Calculated properties

Compound	Space group	Theory	ΔHf [eV atom⁻¹]
orthorhombic CuC₂N₃	Cmcm, orthorhombic	LDA	0.3